DFT results

[r²SCAN] Fe3Co4Ge2 (space group P-3m1), (0001) surface, 7.4 Å film: density of states within about 0.2 eV of the Fermi level = 0.539 states/eV per atom, spin polarisation near the Fermi level = -21.33 %, largest spin moment on one atom = 3.153 μB
[GGA-PBEsol] Y2Zn2Al, (100) film, about 10 Å thick (on the ordered crystal's own axes), with Sc for the outermost Y: density of states within about 0.2 eV of the Fermi level = 0.905 states/eV per atom
[HSE] Au5Cu4Ge (space group P4/mmm), (110) surface, 4.4 Å thick layer: density of states within about 0.2 eV of the Fermi level = 0.298 states/eV per atom
[TM] PtBi2Se (space group R-3m), (11-20) surface, 4.0 Å film: density of states within about 0.2 eV of the Fermi level = 0.250 states/eV per atom
[DFT-LDA] Ta4NiP (space group P4/mcc), (101) surface, 5.7 Å film: density of states within about 0.2 eV of the Fermi level = 1.092 states/eV per atom
[HSE] Zr3NbN3 (space group Cmcm), (001) surface, 11.5 Å thick layer: density of states within about 0.2 eV of the Fermi level = 0.425 states/eV per atom
[HISS] LaZnGa3 (space group P21/m), (001) surface, 17.1 Å film: density of states within about 0.2 eV of the Fermi level = 0.285 states/eV per atom
[HSE] Y4Ru3Ni, (100) film, about 7 Å thick ({110} on the underlying cubic axes): density of states within about 0.2 eV of the Fermi level = 0.695 states/eV per atom